compound; space group; system; theory; remark; result
simple cubic Si; -; +1.5% biaxial strain in the (001) plane; PBEsol; doubtful: the k-mesh, or the interpolation on it, may be too coarse; "total energy per atom referenced to zero strain 7.280 meV per atom; average of the two in-plane principal stresses (tension taken as positive) 4.165 GPa"
trigonal C6Ge3Ta2Ti; #156; -; HSE06; -; calculated band gap 0.00 eV